Simulation summary

Formula	Symmetry	Method	Single-crystal elastic constant C44 [GPa]
Hg	R-3m	PET-MAD-S 1.6 (machine-learned potential)	7.14